Simulation summary

Calculations on a surface Si atom (bonded to 3 Si, and to Hf of the adsorbate; 0.2 Å above the adsorbate-free surface's top heavy atom) beside the adsorbed product of the step Si-H* + Hf(NEt2)4 → Si-Hf(NEt2)3* + HNEt2 on silicon (100) surface in the 2×1 reconstruction with one hydrogen atom bonded to each dimer atom (coverage 0.85 per nm²) with r2SCAN+rVV10 (remark: the product may have lower forms) yield a shortest Si–Si bond length of 2.38 Å, a Si-Si bond length (max) of 2.43 Å and an interatomic distance of the Si-Hf bond (substrate to adsorbate) of 2.83 Å.